According to scalar-relativistic Hartree-Fock, a two-atom system of uncharged Ru and Ag in free space (lowest electronic state found, relative to the separate atoms) (remark: not checked against measurements) has a pair potential V(r) at r = 0.8 Å of 570.2 eV, a pair potential V(r) at r = 0.9 Å of 340.1 eV, a pair potential V(r) at r = 1 Å of 210.7 eV, a pair potential V(r) at r = 1.1 Å of 135.2 eV, a pair potential V(r) at r = 1.2 Å of 89.39 eV and a pair potential V(r) at r = 1.3 Å of 59.82 eV.

According to scalar-relativistic r²SCAN, an isolated pair of neutral Al and Cl atoms (lowest electronic state found, relative to the separate atoms) (remark: not checked against measurements) has a pair potential V(r) at r = 1.5 Å of 2.737 eV, a pair potential V(r) at r = 1.6 Å of -0.565 eV and a pair potential V(r) at r = 1.8 Å of -3.940 eV.

According to scalar-relativistic LDA, an isolated pair of neutral Ar and Os atoms (lowest electronic state found, relative to the separate atoms) (remark: not checked against measurements; lacks spin-orbit coupling, which matters here) has a pair potential V(r) at r = 1.6 Å of 9.099 eV, a pair potential V(r) at r = 1.8 Å of 3.366 eV, a pair potential V(r) at r = 2 Å of 1.135 eV, a pair potential V(r) at r = 2.2 Å of 0.581 eV, a pair potential V(r) at r = 2.4 Å of 0.228 eV and a pair potential V(r) at r = 2.6 Å of 0.041 eV.

According to scalar-relativistic LDA, an isolated pair of neutral He and Cr atoms (lowest electronic state found, relative to the separate atoms) (remark: not checked against measurements) has a pair potential V(r) at r = 2 Å of 0.226 eV, a pair potential V(r) at r = 2.2 Å of 0.130 eV, a pair potential V(r) at r = 2.4 Å of 0.072 eV, a pair potential V(r) at r = 2.6 Å of 0.035 eV and a pair potential V(r) at r = 2.8 Å of 0.012 eV.

According to scalar-relativistic MP2, a two-atom system of uncharged Si and Pt in free space (lowest electronic state found, relative to the separate atoms) (remark: not checked against measurements; lacks spin-orbit coupling, which matters here) has a pair potential V(r) at r = 1.5 Å of 4.974 eV, a pair potential V(r) at r = 1.6 Å of 0.003 eV, a pair potential V(r) at r = 1.8 Å of -4.916 eV and a pair potential V(r) at r = 2 Å of -6.232 eV.

According to scalar-relativistic Hartree-Fock, a two-atom system of uncharged O and Sr in free space (lowest electronic state found, relative to the separate atoms) (remark: not checked against measurements) has a pair potential V(r) at r = 0.45 Å of 873.1 eV, a pair potential V(r) at r = 0.5 Å of 651.3 eV, a pair potential V(r) at r = 0.6 Å of 381.2 eV, a pair potential V(r) at r = 0.7 Å of 225.2 eV, a pair potential V(r) at r = 0.8 Å of 131.6 eV and a pair potential V(r) at r = 0.9 Å of 76.98 eV.

At the scalar-relativistic LDA level, a two-atom system of uncharged K and Rh in free space (lowest electronic state found, relative to the separate atoms) (remark: not checked against measurements) shows a pair potential V(r) at r = 1.2 Å of 40.68 eV, a pair potential V(r) at r = 1.3 Å of 24.43 eV, a pair potential V(r) at r = 1.4 Å of 13.92 eV, a pair potential V(r) at r = 1.5 Å of 7.197 eV, a pair potential V(r) at r = 1.6 Å of 3.007 eV and a pair potential V(r) at r = 1.8 Å of -0.910 eV.

According to scalar-relativistic Hartree-Fock, a two-atom system of uncharged Se and Sn in free space (lowest electronic state found, relative to the separate atoms) (remark: not checked against measurements) has a pair potential V(r) at r = 1.3 Å of 53.52 eV, a pair potential V(r) at r = 1.4 Å of 35.04 eV, a pair potential V(r) at r = 1.5 Å of 22.43 eV, a pair potential V(r) at r = 1.6 Å of 13.75 eV, a pair potential V(r) at r = 1.8 Å of 3.721 eV and a pair potential V(r) at r = 2 Å of -0.642 eV.

At the scalar-relativistic LDA level, an isolated pair of neutral Ge and Br atoms (lowest electronic state found, relative to the separate atoms) (remark: not checked against measurements) shows a pair potential V(r) at r = 2 Å of -3.592 eV.

At the scalar-relativistic Hartree-Fock level, a two-atom system of uncharged Na and Cr in free space (lowest electronic state found, relative to the separate atoms) (remark: not checked against measurements) shows a pair potential V(r) at r = 1.6 Å of 6.037 eV, a pair potential V(r) at r = 1.8 Å of 3.317 eV, a pair potential V(r) at r = 2 Å of 1.895 eV, a pair potential V(r) at r = 2.2 Å of 1.070 eV, a pair potential V(r) at r = 2.4 Å of 0.569 eV and a pair potential V(r) at r = 2.6 Å of 0.267 eV.

According to scalar-relativistic Hartree-Fock, a two-atom system of uncharged Cu and Xe in free space (lowest electronic state found, relative to the separate atoms) (remark: not checked against measurements) has a pair potential V(r) at r = 0.3 Å of 9476.0 eV, a pair potential V(r) at r = 0.35 Å of 6375.4 eV, a pair potential V(r) at r = 0.4 Å of 4489.5 eV, a pair potential V(r) at r = 0.45 Å of 3175.3 eV, a pair potential V(r) at r = 0.5 Å of 2267.0 eV and a pair potential V(r) at r = 0.6 Å of 1246.5 eV.

At the scalar-relativistic LDA level, a pair of neutral Ag atoms in vacuum (lowest electronic state found, relative to the separate atoms) (remark: not checked against measurements) shows a pair potential V(r) at r = 1.4 Å of 41.56 eV, a pair potential V(r) at r = 1.5 Å of 26.01 eV, a pair potential V(r) at r = 1.6 Å of 15.72 eV, a pair potential V(r) at r = 1.8 Å of 4.581 eV, a pair potential V(r) at r = 2 Å of -0.022 eV and a pair potential V(r) at r = 2.2 Å of -1.765 eV.

According to scalar-relativistic r²SCAN, a two-atom system of uncharged S and Cr in free space (lowest electronic state found, relative to the separate atoms) (remark: not checked against measurements) has a pair potential V(r) at r = 0.2 Å of 7416.2 eV, a pair potential V(r) at r = 0.25 Å of 4752.2 eV, a pair potential V(r) at r = 0.3 Å of 3122.0 eV, a pair potential V(r) at r = 0.35 Å of 2121.6 eV, a pair potential V(r) at r = 0.4 Å of 1497.4 eV and a pair potential V(r) at r = 0.45 Å of 1084.3 eV.

At the scalar-relativistic ωB97M-V level, a two-atom system of uncharged Cs and Lu in free space (lowest electronic state found, relative to the separate atoms) (remark: not checked against measurements) shows a pair potential V(r) at r = 2.6 Å of 1.136 eV, a pair potential V(r) at r = 2.8 Å of 0.513 eV, a pair potential V(r) at r = 3 Å of 0.188 eV and a pair potential V(r) at r = 3.25 Å of 0.017 eV.

According to scalar-relativistic r²SCAN, an isolated pair of neutral Xe and Ba atoms (lowest electronic state found, relative to the separate atoms) (remark: not checked against measurements) has a pair potential V(r) at r = 0.8 Å of 818.5 eV, a pair potential V(r) at r = 0.9 Å of 533.1 eV, a pair potential V(r) at r = 1 Å of 356.4 eV, a pair potential V(r) at r = 1.1 Å of 247.5 eV, a pair potential V(r) at r = 1.2 Å of 176.9 eV and a pair potential V(r) at r = 1.3 Å of 128.9 eV.

According to scalar-relativistic LDA, an isolated pair of neutral Tc and Pd atoms (lowest electronic state found, relative to the separate atoms) (remark: not checked against measurements) has a pair potential V(r) at r = 1.3 Å of 41.75 eV, a pair potential V(r) at r = 1.4 Å of 24.42 eV, a pair potential V(r) at r = 1.5 Å of 13.86 eV, a pair potential V(r) at r = 1.6 Å of 7.293 eV, a pair potential V(r) at r = 1.8 Å of 0.211 eV and a pair potential V(r) at r = 2 Å of -2.826 eV.

According to scalar-relativistic LDA, a two-atom system of uncharged Ni and As in free space (lowest electronic state found, relative to the separate atoms) (remark: not checked against measurements) has a pair potential V(r) at r = 0.25 Å of 9495.8 eV, a pair potential V(r) at r = 0.3 Å of 6226.9 eV, a pair potential V(r) at r = 0.35 Å of 4179.5 eV, a pair potential V(r) at r = 0.4 Å of 2824.6 eV, a pair potential V(r) at r = 0.45 Å of 1979.2 eV and a pair potential V(r) at r = 0.5 Å of 1435.8 eV.

According to scalar-relativistic r²SCAN, a two-atom system of uncharged Mg and Kr in free space (lowest electronic state found, relative to the separate atoms) (remark: not checked against measurements) has a pair potential V(r) at r = 0.5 Å of 907.0 eV, a pair potential V(r) at r = 0.6 Å of 529.7 eV, a pair potential V(r) at r = 0.7 Å of 312.8 eV, a pair potential V(r) at r = 0.8 Å of 194.1 eV, a pair potential V(r) at r = 0.9 Å of 127.7 eV and a pair potential V(r) at r = 1 Å of 88.10 eV.

According to scalar-relativistic ωB97M-V, a two-atom system of uncharged K and Br in free space (lowest electronic state found, relative to the separate atoms) (remark: not checked against measurements) has a pair potential V(r) at r = 0.5 Å of 1248.0 eV, a pair potential V(r) at r = 0.6 Å of 704.7 eV, a pair potential V(r) at r = 0.7 Å of 437.1 eV, a pair potential V(r) at r = 0.8 Å of 286.7 eV, a pair potential V(r) at r = 0.9 Å of 192.1 eV and a pair potential V(r) at r = 1 Å of 129.1 eV.

At the scalar-relativistic MP2 level, a two-atom system of uncharged H and Mo in free space (lowest electronic state found, relative to the separate atoms) (remark: not checked against measurements; less sure, as one determinant describes the pair poorly) shows a pair potential V(r) at r = 0.05 Å of 8004.7 eV.

At the scalar-relativistic LDA level, an isolated pair of neutral Ar and Sn atoms (lowest electronic state found, relative to the separate atoms) (remark: not checked against measurements) shows a pair potential V(r) at r = 0.25 Å of 9371.9 eV, a pair potential V(r) at r = 0.3 Å of 6252.9 eV, a pair potential V(r) at r = 0.35 Å of 4232.5 eV, a pair potential V(r) at r = 0.4 Å of 2969.7 eV, a pair potential V(r) at r = 0.45 Å of 2155.5 eV and a pair potential V(r) at r = 0.5 Å of 1609.1 eV.

According to scalar-relativistic CCSD(T), an isolated pair of neutral O and Ba atoms (lowest electronic state found, relative to the separate atoms) (remark: not checked against measurements) has a pair potential V(r) at r = 0.5 Å of 872.6 eV, a pair potential V(r) at r = 0.6 Å of 499.8 eV, a pair potential V(r) at r = 0.7 Å of 305.9 eV, a pair potential V(r) at r = 0.8 Å of 190.7 eV, a pair potential V(r) at r = 0.9 Å of 115.3 eV and a pair potential V(r) at r = 1 Å of 67.15 eV.

At the scalar-relativistic LDA level, a two-atom system of uncharged N and V in free space (lowest electronic state found, relative to the separate atoms) (remark: not checked against measurements) shows a pair potential V(r) at r = 0.1 Å of 11609.6 eV, a pair potential V(r) at r = 0.125 Å of 8117.3 eV, a pair potential V(r) at r = 0.15 Å of 5945.7 eV, a pair potential V(r) at r = 0.2 Å of 3444.2 eV, a pair potential V(r) at r = 0.25 Å of 2136.6 eV and a pair potential V(r) at r = 0.3 Å of 1405.6 eV.

According to scalar-relativistic ωB97M-V, a two-atom system of uncharged S and Bi in free space (lowest electronic state found, relative to the separate atoms) (remark: not checked against measurements) has a pair potential V(r) at r = 0.7 Å of 661.8 eV, a pair potential V(r) at r = 0.8 Å of 404.2 eV and a pair potential V(r) at r = 0.9 Å of 254.1 eV.

According to scalar-relativistic PBE0, a two-atom system of uncharged Rb and Lu in free space (lowest electronic state found, relative to the separate atoms) (remark: not checked against measurements) has a pair potential V(r) at r = 0.35 Å of 8954.1 eV, a pair potential V(r) at r = 0.4 Å of 6109.1 eV, a pair potential V(r) at r = 0.45 Å of 4306.9 eV, a pair potential V(r) at r = 0.5 Å of 3096.7 eV, a pair potential V(r) at r = 0.6 Å of 1622.5 eV and a pair potential V(r) at r = 0.7 Å of 909.0 eV.

According to scalar-relativistic r²SCAN, a two-atom system of uncharged S and Cd in free space (lowest electronic state found, relative to the separate atoms) (remark: not checked against measurements) has a pair potential V(r) at r = 1.2 Å of 45.98 eV, a pair potential V(r) at r = 1.3 Å of 29.81 eV, a pair potential V(r) at r = 1.4 Å of 19.03 eV, a pair potential V(r) at r = 1.5 Å of 11.74 eV, a pair potential V(r) at r = 1.6 Å of 6.822 eV and a pair potential V(r) at r = 1.8 Å of 1.420 eV.

According to scalar-relativistic r²SCAN, an isolated pair of neutral Rb and Nb atoms (lowest electronic state found, relative to the separate atoms) (remark: not checked against measurements) has a pair potential V(r) at r = 0.3 Å of 9465.4 eV, a pair potential V(r) at r = 0.35 Å of 6314.6 eV, a pair potential V(r) at r = 0.4 Å of 4431.7 eV, a pair potential V(r) at r = 0.45 Å of 3230.8 eV, a pair potential V(r) at r = 0.5 Å of 2311.8 eV and a pair potential V(r) at r = 0.6 Å of 1255.6 eV.

At the scalar-relativistic ωB97M-V level, a two-atom system of uncharged Rb and Xe in free space (lowest electronic state found, relative to the separate atoms) (remark: not checked against measurements) shows a pair potential V(r) at r = 2.2 Å of 6.828 eV, a pair potential V(r) at r = 2.4 Å of 3.744 eV, a pair potential V(r) at r = 2.6 Å of 2.027 eV, a pair potential V(r) at r = 2.8 Å of 1.086 eV, a pair potential V(r) at r = 3 Å of 0.579 eV and a pair potential V(r) at r = 3.25 Å of 0.267 eV.

According to scalar-relativistic Hartree-Fock, an isolated pair of neutral Sn and Ta atoms (lowest electronic state found, relative to the separate atoms) (remark: not checked against measurements) has a pair potential V(r) at r = 0.9 Å of 444.2 eV and a pair potential V(r) at r = 1 Å of 282.6 eV.

According to scalar-relativistic MP2, a two-atom system of uncharged Ru and Ba in free space (lowest electronic state found, relative to the separate atoms) (remark: not checked against measurements; less sure, as one determinant describes the pair poorly) has a pair potential V(r) at r = 0.8 Å of 668.6 eV.

According to scalar-relativistic LDA, a two-atom system of uncharged B and P in free space (lowest electronic state found, relative to the separate atoms) (remark: not checked against measurements) has a pair potential V(r) at r = 0.3 Å of 832.2 eV, a pair potential V(r) at r = 0.35 Å of 582.7 eV, a pair potential V(r) at r = 0.4 Å of 415.1 eV, a pair potential V(r) at r = 0.45 Å of 301.1 eV, a pair potential V(r) at r = 0.5 Å of 222.6 eV and a pair potential V(r) at r = 0.6 Å of 128.8 eV.

At the scalar-relativistic LDA level, a two-atom system of uncharged Ne and Br in free space (lowest electronic state found, relative to the separate atoms) (remark: not checked against measurements) shows a pair potential V(r) at r = 2.8 Å of -0.049 eV.